{"compound": "vacuum-separated ZrO2 (011) slab containing 8 cation planes and constructed from the antipolar orthorhombic structure (space group Pbca)", "system": "Miller indices referred to a 10.1 × 5.3 × 5.1 Å cell, 3 H2O adsorbed per 74 Å² surface cell on each side", "method": "r2SCAN+rVV10", "remark": "not checked against measurements; sensitive to the arrangement of H", "expansion (+) or contraction (−) of the 1–2 cation layer spacing relative to bulk (numbering starts at the face with the higher vacuum level) [%]": -4.1, "expansion (+) or contraction (−) of the 2–3 cation layer spacing relative to bulk (numbering starts at the face with the higher vacuum level) [%]": 2.2, "expansion (+) or contraction (−) of the 3–4 cation layer spacing relative to bulk (numbering starts at the face with the higher vacuum level) [%]": -0.8, "expansion (+) or contraction (−) of the 4–5 cation layer spacing relative to bulk (numbering starts at the face with the higher vacuum level) [%]": 0.7, "expansion (+) or contraction (−) of the 5–6 cation layer spacing relative to bulk (numbering starts at the face with the higher vacuum level) [%]": -0.7, "expansion (+) or contraction (−) of the 6–7 cation layer spacing relative to bulk (numbering starts at the face with the higher vacuum level) [%]": 2.2}
{"compound": "a free-standing (001) film of 6 cation layers cut from polar orthorhombic (Pca21) Hf0.5Zr0.5O2", "system": "polar axis c, Hf and Zr in alternate planes, at +1.5% biaxial strain, with 1 × (OH⁻ added on the positive face and H⁺ added on the negative face) per 27 Å² cell", "method": "r2SCAN+rVV10", "remark": "not checked against measurements", "relative change in interlayer spacing from the bulk value for cation layers 1 and 2 (layer 1 at the positive face of the polarisation) [%]": -4.7, "relative change in interlayer spacing from the bulk value for cation layers 2 and 3 (layer 1 at the positive face of the polarisation) [%]": -0.9, "relative change in interlayer spacing from the bulk value for cation layers 3 and 4 (layer 1 at the positive face of the polarisation) [%]": -0.8, "relative change in interlayer spacing from the bulk value for cation layers 4 and 5 (layer 1 at the positive face of the polarisation) [%]": 0.6, "relative change in interlayer spacing from the bulk value for cation layers 5 and 6 (layer 1 at the positive face of the polarisation) [%]": -1.6}
{"compound": "vacuum-separated HfO2 (010) slab containing 8 cation planes and constructed from the antipolar orthorhombic structure (space group Pbca)", "system": "indices in the a, b, c = 10.0, 5.2, 5.0 Å setting, adsorbate-free", "method": "r2SCAN+rVV10", "remark": "this method missed its lab check", "Δd_1,2/d_bulk (cation layers counted from the surface, average of both surfaces) [%]": -4.2, "Δd_2,3/d_bulk (cation layers counted from the surface, average of both surfaces) [%]": 0.6, "Δd_3,4/d_bulk (cation layers counted from the surface, average of both surfaces) [%]": 0.2, "Δd_4,5/d_bulk (cation layers counted from the surface, average of both surfaces) [%]": 0.0}
{"compound": "free-standing wz-GaN(10-10) (bulk space group P6_3mc, thickness of 6 cation layers)", "system": "2×1 supercell, 1 H2O adsorbed on each surface per 33 Å² cell", "method": "r2SCAN+rVV10", "remark": "not checked against measurements", "Δd_1,2/d_bulk (cation layers counted from the surface, average of both surfaces) [%]": 0.0, "Δd_2,3/d_bulk (cation layers counted from the surface, average of both surfaces) [%]": -0.2, "Δd_3,4/d_bulk (cation layers counted from the surface, average of both surfaces) [%]": -0.1}
{"compound": "unsupported (001) thin film of I41/amd anatase TiO2 with a thickness of 6 metal-atom layers", "system": "2×2 supercell, 6 H2O adsorbed on each surface per 57 Å² cell", "method": "r2SCAN+rVV10", "remark": "not checked against measurements; some molecules are loosely bound and turn easily; sensitive to the arrangement of H", "expansion (+) or contraction (−) of the 1–2 cation layer spacing relative to bulk (numbering starts at the face with the higher vacuum level) [%]": 0.0, "expansion (+) or contraction (−) of the 2–3 cation layer spacing relative to bulk (numbering starts at the face with the higher vacuum level) [%]": -0.2, "expansion (+) or contraction (−) of the 3–4 cation layer spacing relative to bulk (numbering starts at the face with the higher vacuum level) [%]": 0.0, "expansion (+) or contraction (−) of the 4–5 cation layer spacing relative to bulk (numbering starts at the face with the higher vacuum level) [%]": -0.3, "expansion (+) or contraction (−) of the 5–6 cation layer spacing relative to bulk (numbering starts at the face with the higher vacuum level) [%]": -0.5}